DFT results

DFT-r2SCAN gives a (01-12)-oriented surface of O1 Zr4 (R-3) (terminated by half a layer of Zr over 2 Zr and O) a work function Φ of 3.12 eV.

DFT-r2SCAN gives a (110)-oriented surface of F5 O1 Ti2 (I4/mmm) (terminated by half a layer of F over Ti2OF3) a surface energy of 0.55 J/m².

DFT-HSE06 predicts that substitutional Cl on the O site (ClO) in α-LaB3O6 (site 8f at 0.2 0.42 0.5) has a (-1/+1) transition level above the valence band of 4.92 eV and a (-1/+1) transition level below the conduction band of 2.48 eV.

DFT-r2SCAN gives a complex of a F monovacancy and substitutional La on the Ca site (VF–LaCa) in fluorite CaF2 (remark: La_Ca–v_F(+2) is lower with its parts further apart) a lowest obtained energy ΔE_min at 4.51 Å defect spacing and charge +2, measured from the closest-pair configuration of -0.48 eV.

DFT-r2SCAN gives a (101)-oriented surface of Ga2 Ir2 La1 (I4/mmm) (terminated by half a layer of La over Ir) a surface energy of 1.70 J/m².

r2SCAN+rVV10 predicts that a (111)-oriented surface of La3 Mg1 O1 (Pm-3m) (terminated by La3Mg over O) has a work function Φ of 3.15 eV.

DFT-r2SCAN gives a self-trapped hole (STH) in H10 Mg3 Rb4 (Cmce) a trapping energy of 0.47 eV, a level energy relative to the VBM (E − E_VBM) of 3.61 eV and a strain energy of the distorted lattice of 3.14 eV.

r2SCAN with HSE06 band edges predicts that interstitial Pb in PbTiO3 (C2/c) (remark: further charges may be stable) has a number of unpaired electrons in the +4 charge state of 0.00, a number of unpaired electrons in the +3 charge state of 1, a number of unpaired electrons in the +2 charge state of 0.00, a number of unpaired electrons in the +1 charge state of 1, a number of unpaired electrons in the 0 charge state of 0.00 and a number of unpaired electrons in the -2 charge state of 0.00.

DFT-r2SCAN gives a neutral Al monovacancy (VAl) in Al2 Ca1 O4 (P6_3) (site 6c at 0.02 0.34 0.7, Al-rich) a formation enthalpy of 12.03 eV.

r2SCAN with HSE06 band edges predicts that interstitial O (O_{i}) in triclinic SmBO3 (in the growth that favours it most) (remark: further charges may be stable) has a formation energy with the Fermi level at midgap of 0.11 eV.

DFT-HSE06 predicts that a complex of substitutional Y on the Hf site and substitutional La on the Hf site (YHf–LaHf) in baddeleyite-type HfO2 has a metastable (-2/-1) double acceptor level above the valence band of 1.00 eV and a metastable (-2/-1) double acceptor level below the conduction band of 4.68 eV.

DFT-r2SCAN predicts that a (0001)-oriented surface of Ba2 La2 O12 W2 Zn1 (R-3) (terminated by Ba over 3 O, from the bulk band edges) has an IP of 4.59 eV.

r2SCAN with HSE06 band edges gives a Pt monovacancy (VPt) in half-Heusler TaPtGa (in the growth that favours it most) (remark: further charges may be stable) a formation energy with the Fermi level at midgap of 3.40 eV.

r2SCAN+rVV10 with HSE06 band edges gives As on S's site in CsDyS4 (P4/nbm) (in the growth that favours it most) a formation energy with the Fermi level at midgap of 2.22 eV.

r2SCAN+rVV10 with HSE06 band edges gives a C monovacancy (VC) in C18H32CdN6O8 (C2) (site 4c at 0.16 0.72 0.32, in equilibrium with the phases into which the crystal would decompose) (remark: further charges may be stable) a formation energy with the Fermi level at midgap of 0.61 eV.

r2SCAN with HSE06 band edges gives a Pr dopant on a Cu site in stannite-type CZGeSe (remark: further charges may be stable; 4f levels left out) a (0/+2) transition level above the valence band of 0.67 eV and a (0/+2) transition level below the conduction band of 0.13 eV.

PBE0 gives a complex of substitutional P on the Si site and substitutional Al on the Si site (PSi–AlSi) in zircon (ZrSiO4) a (0/+1) donor level above the valence band of 0.78 eV and a (-2/0) transition level above the valence band of 6.22 eV.

r2SCAN+rVV10 with HSE06 band edges predicts that interstitial H in Ag2Al2TeSe3 (C2) has a ZPL (e⁻ capture at q = 0) of 1.35 eV and a reorganisation energy λ for electron capture by a centre of charge 0 of 1.01 eV.

DFT-r2SCAN gives a (001)-oriented surface of Ca4 Fe9 O17 (C2) (terminated by O over Fe3O and, on the other side, terminated by 3 O over Fe) a mean surface energy γ of 1.20 J/m² and an average isotropic surface stress (positive = tensile) of 2.3 N/m.

r2SCAN with HSE06 band edges gives a Se antisite on the S site (SeS) in Cd1 Cu2 S1 Se3 Sn1 (Cm) (in the growth that favours it most) a defect formation energy ΔHD,q (q = 0, EF = EV) of -0.06 eV.

DFT-HSE06 predicts that a complex of substitutional S on the C site and substitutional Ge on the Si site (SC–GeSi) in 4H-SiC has a (+1/+2) double donor level above the valence band of 2.58 eV, a (+1/+2) double donor level below the conduction band of 0.56 eV, a (0/+1) donor level above the valence band of 2.76 eV and a (0/+1) donor level below the conduction band of 0.38 eV.

r2SCAN+rVV10 gives the (001) surface of Cu2Ga2Te3Se (C2) (ending in Cu over Te, from the bulk band edges) an IP of 4.77 eV.

r2SCAN with HSE06 band edges predicts that interstitial Li (Li_{i}) in ferroelectric LiTaO3 (in the growth that favours it most) (remark: further charges may be stable) has a formation energy with the Fermi level at midgap of -0.90 eV.

DFT-r2SCAN gives the (110) surface of CuGaTeS (Cc) (ending in Cu over Te and, on the other side, ending in Te over Ga) a mean surface energy γ of 0.43 J/m² and an average isotropic surface stress (positive = tensile) of 0.6 N/m.